At the LAK on r2SCAN geometries level, an O atom (bonded to 2 In, 1 Ga and 1 Zn; 3.11 Å from the defect) at an O vacancy holding one H (charge -1; as H on metal; the missing O was bonded to 1 In and 3 Ga; nearest metals Ga at 2.0 Å, Ga at 2.2 Å, Ga at 2.5 Å, In at 2.5 Å and In at 2.9 Å) in InGaZnO4 (amorphous) (remark: such values missed their lab check; a learned potential made the glass; metals trap two of the electrons, and in HSE06 such forms are almost never as stable as charge +1) shows a ¹⁷O NMR quadrupolar coupling parameter C_Q of 3.00 MHz.
According to HSE06 on r2SCAN geometries, an O atom (bonded to 2 Ga and 1 Zn at 1.79 to 1.96 Å) in amorphous InGaZnO_x (In/Ga/Zn molar ratio 1/2/1) (defect-free, melt-quenched sample 4) (remark: such values missed their lab check; a learned potential made the glass) has a ¹⁷O NMR quadrupolar coupling parameter C_Q of 4.86 MHz.
At the HSE06 on r2SCAN geometries level, an O atom (bonded to 2 In and 1 Zn; to 2 In and 2 Zn without the defect; 3.55 Å from the defect) at an O vacancy (charge +2; the missing O was bonded to 1 In and 2 Zn; nearest metals Zn at 2.2 Å, In at 2.6 Å, Zn at 2.9 Å, Zn at 3.2 Å and In at 3.2 Å) in amorphous In-Ga-Zn oxide (In:Ga:Zn = 3:1:2) (remark: such values missed their lab check; a learned potential made the glass; the sign means little, as η is near 1) shows a ¹⁷O NMR quadrupolar coupling parameter C_Q of -2.89 MHz.
At the DFT-r2SCAN level, an O atom (bonded to 3 Ga at 1.82 to 2.00 Å) in Ga2O3 (amorphous) (defect-free, melt-quenched sample 4) (remark: such values missed their lab check; a learned potential made the glass) shows a ¹⁷O NMR quadrupolar coupling parameter C_Q of 3.87 MHz and an EFG asymmetry parameter η of 0.85.
At the DFT-r2SCAN level, an O atom (bonded to 2 Ga and 1 Zn; 3.51 Å from the defect) at an O vacancy holding two H (charge +2; as one H on metal and a hydroxyl; the missing O was bonded to 2 Ga and 1 Zn; nearest metals Ga at 1.7 Å, Ga at 2.1 Å, Zn at 2.2 Å, Zn at 3.3 Å and Zn at 3.5 Å) in amorphous Ga-Zn-O with Ga:Zn = 1:1 (remark: such values missed their lab check; a learned potential made the glass) shows a ¹⁷O NMR quadrupolar coupling parameter C_Q of 5.12 MHz and an EFG asymmetry parameter η of 0.64.
According to LAK on r2SCAN geometries, an O atom (bonded to 1 In, 2 Ga and 1 Zn; 3.93 Å from the defect) at interstitial H (charge -1; as a hydroxyl; nearest metals Ga at 2.4 Å, In at 2.7 Å, In at 2.9 Å, Zn at 2.9 Å and In at 3.1 Å) in amorphous In-Ga-Zn oxide (In:Ga:Zn = 2:1:1) (remark: such values missed their lab check; a learned potential made the glass; the structure isn't a minimum in HSE06; it may ionize in a larger cell; metals trap two of the electrons, and in HSE06 such forms are almost never as stable as charge +1; includes a lasting rearrangement of the glass; the sign means little, as η is near 1) has a ¹⁷O NMR quadrupolar coupling parameter C_Q of -4.17 MHz.
According to r2SCAN with semicore states, an O atom (bonded to 1 In, 1 Ga and 2 Zn at 1.98 to 2.07 Å) in amorphous InGaZnO_x (In/Ga/Zn molar ratio 1/3/2) (defect-free, melt-quenched sample 7) (remark: such values missed their lab check; a learned potential made the glass; the sign means little, as η is near 1) has a ¹⁷O NMR quadrupolar coupling parameter C_Q of -1.83 MHz.
According to HSE06 on r2SCAN geometries, an O atom (bonded to 1 Ga and 3 Zn; 2.92 Å from the defect) at an O vacancy holding two H (charge 0; as two H on metals; the missing O was bonded to 4 Zn; nearest metals Zn at 1.9 Å, Zn at 2.0 Å, Zn at 2.1 Å, Zn at 2.1 Å and Zn at 3.7 Å) in amorphous InGaZnO_x (In/Ga/Zn molar ratio 1/1/4) (remark: such values missed their lab check; a learned potential made the glass; includes a lasting rearrangement of the glass) has a ¹⁷O NMR quadrupolar coupling parameter C_Q of -1.07 MHz.
At the r2SCAN with semicore states level, an O atom (bonded to 2 In and 1 Ga at 1.95 to 2.07 Å) in amorphous In-Ga-O with In:Ga = 1:1 (defect-free, melt-quenched sample 1) (remark: such values missed their lab check; a learned potential made the glass) shows a ¹⁷O NMR quadrupolar coupling parameter C_Q of 5.62 MHz.
At the HSE06 on r2SCAN geometries level, an O atom (bonded to 3 In; 1.78 Å from the defect) at interstitial H (charge -1; as a hydroxyl; nearest metals Zn at 2.3 Å, Zn at 2.6 Å, Zn at 2.6 Å, In at 2.7 Å and Ga at 3.0 Å) in amorphous In-Ga-Zn oxide (In:Ga:Zn = 5:1:3) (remark: such values missed their lab check; a learned potential made the glass; it may ionize in a larger cell; metals trap two of the electrons, and in HSE06 such forms are almost never as stable as charge +1; the sign means little, as η is near 1) shows a ¹⁷O NMR quadrupolar coupling parameter C_Q of 4.03 MHz.
At the LAK on r2SCAN geometries level, an O atom (bonded to 2 In and 1 Ga; 3.80 Å from the defect) at interstitial H (charge -1; as a hydroxyl; nearest metals Zn at 2.5 Å, Ga at 2.5 Å, In at 2.7 Å, In at 2.8 Å and Ga at 3.0 Å) in amorphous InGaZnO_x (In/Ga/Zn molar ratio 3/2/1) (remark: such values missed their lab check; a learned potential made the glass; metals trap two of the electrons, and in HSE06 such forms are almost never as stable as charge +1) shows a ¹⁷O NMR quadrupolar coupling parameter C_Q of 4.92 MHz.
At the HSE06 on r2SCAN geometries level, an O atom (bonded to 2 Ga and 1 Zn; 2.97 Å from the defect) at an O vacancy (charge 0; the missing O was bonded to 1 Ga and 3 Zn; nearest metals Zn at 2.1 Å, Zn at 2.1 Å, Zn at 2.5 Å, Ga at 2.6 Å and Ga at 3.1 Å) in amorphous InGaZnO_x (In/Ga/Zn molar ratio 1/3/6) (remark: such values missed their lab check; a learned potential made the glass) shows a ¹⁷O NMR quadrupolar coupling parameter C_Q of 4.54 MHz.
At the HSE06 on r2SCAN geometries level, an O atom (bonded to 2 In and 2 Zn; 3.13 Å from the defect) at an O vacancy (charge 0; the missing O was bonded to 1 In and 3 Zn; nearest metals Zn at 1.7 Å, Zn at 1.9 Å, In at 2.2 Å, Zn at 2.4 Å and Zn at 3.1 Å) in amorphous In-Zn-O with In:Zn = 1:3 (remark: such values missed their lab check; a learned potential made the glass; it may ionize in a larger cell; the sign means little, as η is near 1) shows a ¹⁷O NMR quadrupolar coupling parameter C_Q of 3.53 MHz.
According to DFT-r2SCAN, an O atom (bonded to 2 In and 1 Ga; to 3 In and 1 Ga without the defect; 1.78 Å from the defect) at interstitial H (charge +1; as a hydroxyl; nearest metals Ga at 2.5 Å, Ga at 2.6 Å, Ga at 2.6 Å, In at 2.8 Å and In at 2.9 Å) in amorphous In-Ga-O with In:Ga = 2:1 (remark: such values missed their lab check; a learned potential made the glass) has a ¹⁷O NMR quadrupolar coupling parameter C_Q of -2.46 MHz and an EFG asymmetry parameter η of 0.43.
According to LAK on r2SCAN geometries, an O atom (bonded to 2 Ga and 1 Zn; 2.91 Å from the defect) at an O vacancy holding one H (charge -1; as H on metal; the missing O was bonded to 2 Ga and 2 Zn; nearest metals Ga at 1.4 Å, Ga at 1.7 Å, Ga at 2.1 Å, Ga at 3.0 Å and Ga at 3.6 Å) in amorphous Ga-Zn oxide (Ga:Zn = 5:1) (remark: such values missed their lab check; a learned potential made the glass; metals trap two of the electrons, and in HSE06 such forms are almost never as stable as charge +1) has a ¹⁷O NMR quadrupolar coupling parameter C_Q of 3.83 MHz.
According to HSE06 on r2SCAN geometries, an O atom (bonded to 4 In at 2.12 to 2.42 Å) in amorphous In2O3 (defect-free, quenched sample 3) (remark: such values missed their lab check; a learned potential made the glass; the sign means little, as η is near 1) has a ¹⁷O NMR quadrupolar coupling parameter C_Q of -2.33 MHz.